InGa3N4 (P-43m), interstitial Ga, in equilibrium with the phases into which the crystal would decompose
functional: r2SCAN with HSE06 band edges
remark: further charges may be stable
defect formation energy at the valence band maximum (q = +3): 0.10 eV

intermetallic La2ScAg (Imm2)
functional: r2SCAN
number of interstitial electrons per formula unit: 0.02

intermetallic TaRuRhPt (Pmmm)
functional: r2SCAN
Ta quadrupolar asymmetry parameter ηQ: 0.63
highest-frequency Ta NQR line: 21.6 MHz
Ru quadrupolar asymmetry parameter ηQ: 0.02

intermetallic LaPdPt (Cmcm)
functional: r2SCAN
principal EFG component Vzz at the Pt site: 25.7 ×10²¹ V/m²
Pt quadrupolar asymmetry parameter ηQ: 0.85

trigonal GeO2(10-11) covered by trigonal Te(10-10)
functional: r2SCAN+rVV10
separation work: 0.21 J/m^2
shortest film–substrate distance: 3.19 angstrom
dipole-induced potential shift at the interface: -0.14 eV

intermetallic CaLaAg (I4mm)
functional: r2SCAN
abs(CQ) for La: 31.2 MHz
highest-frequency La NQR line: 6.70 MHz
principal EFG component Vzz at the Ag site: 1.39 ×10²¹ V/m²

intermetallic NiPt3 (Pmmm)
functional: r2SCAN with spin–orbit coupling
magnetocrystalline anisotropy coefficient: 0.78 MJ/m³
magnetic anisotropy energy (MAE): 0.28 meV per magnetic atom
μ₀H_K: 4.6 T
magnetic hardness parameter κ: 2.32
BH_max limit: 36 kJ/m³

intermetallic Ag5Au2In (Pbam)
functional: r2SCAN
principal EFG component Vzz at the Au site: -3.68 ×10²¹ V/m²
Au quadrupolar asymmetry parameter ηQ: 0.02
abs(CQ) for Au: 48.7 MHz
highest-frequency Au NQR line: 24.3 MHz